Simulation summary

r2SCAN+D3(BJ)-ATM run on Pt5S4Se3Te3 (P3m1) (remark: doubtful: the average over energy may be far from the value at the Fermi level itself, and can even change the other way) finished: electronic density of states near the Fermi level (within about 0.4 eV) = 0.223 states/eV per atom
HSE run on LuH2O2Cl (Pnma), substitutional sulfur on the chlorine site, 1 out of 8 finished: calculated largest gap near E_F = 3.323 eV, calculated electronic gap between occupied and empty levels = 1.815 eV, total spin moment per cell = 1 μB, largest local magnetic moment (spin contribution) = 0.676 μB
HSE run on Zr2Ag3 (I4/mmm), substitutional niobium on the zirconium site, 1 out of 10 finished: energy of substitution = 1.0 eV
GGA-PBEsol run on ScHfAu4 (010) surface (C2/m), 8.8 Å slab finished: WF = 4.2 eV
HSE run on Hf2Zn (100) surface (I4/mmm), 11.2 Å slab (remark: doubtful: it includes the strain energy of another functional's geometry) finished: surface energy = 2.1 J/m^2
r²SCAN run on Ta4Ru5Co (C2/m) finished: electronic density of states near the Fermi level (within about 0.4 eV) = 0.516 states/eV per atom
HSE run on ordered Mg0.6Hg0.4Se (I-4m2) finished: calculated largest gap near E_F = 1.413 eV, calculated electronic gap between occupied and empty levels = 1.413 eV
r²SCAN run on In3Ga3As2Sb4 (Cm) finished: calculated electronic gap between occupied and empty levels = 0.000 eV